SOGGA11 run on MgZnCl4 in I-4 finished: mean electronic relative permittivity = 2.414, long-wavelength refractive index (mean over directions) = 1.554, birefringence (extraordinary less ordinary index) = 0.011
r2SCAN meta-GGA run on KRbRuO2Cl4 in I-4m2, #119 finished: mean electronic relative permittivity = 2.946, long-wavelength refractive index (mean over directions) = 1.716
r²SCAN+D3(BJ) run on chalcopyrite zinc silicon nitride finished: mean electronic relative permittivity = 4.848, long-wavelength refractive index (mean over directions) = 2.202, birefringence (extraordinary less ordinary index) = -0.032; vs measured: ZnSiN2 (Pna21): refractive index = 2.205 (film, at 676.4 nm, along c, TE max guided mode, assumed to be n_z)
r²SCAN+D4 run on Zn4Se2STe in I-42m, #121 finished: mean electronic relative permittivity = 6.577, long-wavelength refractive index (mean over directions) = 2.565
DFT (PBEsol) run on BaSrScNbO6 in Cm, #8, ε_biax = +0.5% in the (001) plane finished: mean electronic relative permittivity = 5.114, long-wavelength refractive index (mean over directions) = 2.261
r2SCAN meta-GGA run on KNaTeBr6 in P312, #149, uniaxial [11-20] strain of -0.5% finished: mean electronic relative permittivity = 3.348, long-wavelength refractive index (mean over directions) = 1.830
r2SCAN meta-GGA run on CaAuO2 in C2/m, #12 finished: mean electronic relative permittivity = 6.916, long-wavelength refractive index (mean over directions) = 2.630
r²SCAN+D3(BJ)-ATM run on CsNaSeF6 in P312, #149, ε_biax = +1% in the (0001) plane finished: mean electronic relative permittivity = 2.073, long-wavelength refractive index (mean over directions) = 1.440, birefringence (extraordinary less ordinary index) = -0.006
DFT (PBEsol) run on sodium thiophosphate (Na3PS4) in Pmn2_1, #31 finished: mean electronic relative permittivity = 3.398, long-wavelength refractive index (mean over directions) = 1.843
DFT (PBEsol) run on Rb4HI3 in Cmmm, #65 finished: mean electronic relative permittivity = 2.890, long-wavelength refractive index (mean over directions) = 1.700
r2SCAN meta-GGA run on KTaO3 in Pm-3m finished: mean electronic relative permittivity = 4.912, long-wavelength refractive index (mean over directions) = 2.216, birefringence (extraordinary less ordinary index) = 0.000; vs measured: electronic permittivity = 4.592, refractive index = 2.24 (cubic perovskite, at 633 nm, 298 K)
DFT (PBEsol) run on ZnGa2STe2Se in P1, #1, ε_biax = -1.6% in the (100) plane (remark: doubtful) finished: mean electronic relative permittivity = 9.326, long-wavelength refractive index (mean over directions) = 3.054